{"formula": "Co3GeTe4", "sg": "I-42m, No. 121", "xc": "PET-OMat-S (machine-learned potential)", "lowest optical phonon at the zone centre (negative if imaginary) [cm⁻¹]": 30.15}
{"formula": "HfSeSi", "sg": "P4/nmm, No. 129", "case": "(100) plane strained biaxially by -1%", "xc": "PET-OMat-S (machine-learned potential)", "lowest optical phonon at the zone centre (negative if imaginary) [cm⁻¹]": 88.99}
{"formula": "rorisite (CaClF)", "sg": "P4/nmm, No. 129", "case": "(001) plane strained biaxially by -2.4%", "xc": "HSE06", "lowest optical phonon at the zone centre (negative if imaginary) [cm⁻¹]": 130.4}
{"formula": "FeInY", "sg": "C2/m, No. 12", "xc": "PBEsol", "lowest optical phonon at the zone centre (negative if imaginary) [cm⁻¹]": 75.87}
{"formula": "GaO2SSb", "sg": "P4mm, No. 99", "xc": "MACE-MPA-0 (machine-learned potential)", "lowest optical phonon at the zone centre (negative if imaginary) [cm⁻¹]": -47.97}
{"formula": "CGe6Sn3", "sg": "R3m, No. 160", "xc": "PET-OMAD-S (machine-learned potential)", "lowest optical phonon at the zone centre (negative if imaginary) [cm⁻¹]": 30.50}
{"formula": "C2MoSi", "sg": "P-4m2, No. 115", "case": "under 7.5 GPa", "xc": "LDA", "lowest optical phonon at the zone centre (negative if imaginary) [cm⁻¹]": 195.0}
{"formula": "Au8Ag3", "sg": "C2/m", "xc": "EAM (force field)", "lowest optical phonon at the zone centre (negative if imaginary) [cm⁻¹]": 40.00}
{"formula": "AuPb", "sg": "P21/m", "xc": "PBEsol", "lowest optical phonon at the zone centre (negative if imaginary) [cm⁻¹]": 29.40}
{"formula": "CoFe2Mn3", "sg": "P2/m, No. 10", "xc": "PET-OMat-S (machine-learned potential)", "remark": "not the ground state", "lowest optical phonon at the zone centre (negative if imaginary) [cm⁻¹]": 117.9}
{"formula": "AgHfPd", "sg": "I4mm, No. 107", "xc": "PBEsol", "lowest optical phonon at the zone centre (negative if imaginary) [cm⁻¹]": 131.9}
{"formula": "Ca2ZrTiO6", "sg": "P4/mmm", "xc": "PBEsol", "lowest optical phonon at the zone centre (negative if imaginary) [cm⁻¹]": -216.0, "mean electronic relative permittivity": 5.356, "onset of strong absorption (10 per μm) [eV]": 3.324, "reflectance at 589 nm [%]": 18.61, "refractive index at 589 nm": 2.517, "extinction coefficient at 589 nm": 0.001}
{"formula": "Co3Cu5", "sg": "Pmm2, No. 25", "xc": "SevenNet-0 (machine-learned potential)", "lowest optical phonon at the zone centre (negative if imaginary) [cm⁻¹]": 56.67}
{"formula": "Au2BiK4P", "sg": "Amm2, No. 38", "xc": "PBEsol", "lowest optical phonon at the zone centre (negative if imaginary) [cm⁻¹]": 33.95}
{"formula": "C22H12N2O2S", "sg": "P-1, No. 2", "xc": "rVV10", "lowest optical phonon at the zone centre (negative if imaginary) [cm⁻¹]": 31.75}
{"formula": "InO4W", "sg": "Cmmm, No. 65", "xc": "PBEsol", "lowest optical phonon at the zone centre (negative if imaginary) [cm⁻¹]": 99.15}
{"formula": "Co4Ga3Mn", "sg": "Pmmm, No. 47", "xc": "PET-OMat-S (machine-learned potential)", "lowest optical phonon at the zone centre (negative if imaginary) [cm⁻¹]": 88.60}
{"formula": "AgAu4La", "sg": "F-43m, No. 216", "xc": "HSE06", "lowest optical phonon at the zone centre (negative if imaginary) [cm⁻¹]": 43.24}
{"formula": "BrCN", "sg": "P4/nmm, No. 129", "xc": "LDA", "lowest optical phonon at the zone centre (negative if imaginary) [cm⁻¹]": 60.64}
{"formula": "Cr2FeNi3", "sg": "P4/mmm, No. 123", "xc": "PBEsol", "lowest optical phonon at the zone centre (negative if imaginary) [cm⁻¹]": 119.1}
{"formula": "Sn3Te4Zn", "sg": "R-3m, No. 166", "xc": "PET-MAD-S 1.6 (machine-learned potential)", "lowest optical phonon at the zone centre (negative if imaginary) [cm⁻¹]": -51.25}
{"formula": "Pt2CuAl4", "sg": "C2/m", "xc": "PET-OMat-S (machine-learned potential)", "lowest optical phonon at the zone centre (negative if imaginary) [cm⁻¹]": 68.46}
{"formula": "CaCuAsF", "sg": "P4/nmm", "xc": "PBEsol", "lowest optical phonon at the zone centre (negative if imaginary) [cm⁻¹]": 89.38}
{"formula": "Ga2N6Na3Tl3", "sg": "P-6, No. 174", "xc": "SevenNet-l3i5 (machine-learned potential)", "lowest optical phonon at the zone centre (negative if imaginary) [cm⁻¹]": 44.44}
{"formula": "IrTi5", "sg": "C2/m, No. 12", "xc": "PBEsol", "lowest optical phonon at the zone centre (negative if imaginary) [cm⁻¹]": 80.52}
{"formula": "MnTi4", "sg": "I4/m, No. 87", "xc": "PBEsol", "lowest optical phonon at the zone centre (negative if imaginary) [cm⁻¹]": 75.97}
{"formula": "Ga2N7Sc3Y2", "sg": "I4mm, No. 107", "xc": "MACE-MPA-0 (machine-learned potential)", "lowest optical phonon at the zone centre (negative if imaginary) [cm⁻¹]": -223.7}
{"formula": "Co2GeRu2Si", "sg": "P4mm, No. 99", "xc": "r2SCAN", "remark": "doubtful", "lowest optical phonon at the zone centre (negative if imaginary) [cm⁻¹]": -228.3}
{"formula": "Ca3Ga2O6", "sg": "I4/mmm, No. 139", "xc": "PBEsol", "lowest optical phonon at the zone centre (negative if imaginary) [cm⁻¹]": 64.71, "mean electronic relative permittivity": 4.085, "long-wavelength refractive index (mean over directions)": 2.021, "birefringence (extraordinary less ordinary index)": -0.059}
{"formula": "Al2LaPd2", "sg": "P4/nmm, No. 129", "case": "(001) plane strained biaxially by +1.5%", "xc": "PET-OMAD-S (machine-learned potential)", "lowest optical phonon at the zone centre (negative if imaginary) [cm⁻¹]": 52.35}
{"formula": "CaIn4Nb2", "sg": "I4/mmm, No. 139", "xc": "rev-vdW-DF2", "lowest optical phonon at the zone centre (negative if imaginary) [cm⁻¹]": 59.24}
{"formula": "InNi4SbSn2", "sg": "Pmm2, No. 25", "xc": "PBEsol", "lowest optical phonon at the zone centre (negative if imaginary) [cm⁻¹]": 64.74}